Computed values

Crystal, Case, Theory, Remark, Initial-state O 1s core-level binding energy shift relative to the O average in the defect-free film [eV], Initial-state chemical shift of the O 1s XPS binding energy from the same atom's defect-free value [eV]
"InGaZnO4 (amorphous, quench rate = 270 K/ps)", "O atom (bonded to 2 In and 1 Zn; 2.71 Å from the defect) at an O vacancy holding one H (charge +1; as H on metal; the missing O was bonded to 1 Ga and 3 Zn; nearest metals Ga at 1.8 Å, Zn at 2.1 Å, Zn at 2.3 Å, Zn at 2.8 Å and Zn at 2.9 Å)", r2SCAN, "not checked against measurements; a learned potential made the glass; without the cell's charged background, about 0.2 eV higher per unit of positive charge; with the core hole its sign may differ", -0.36, 0.04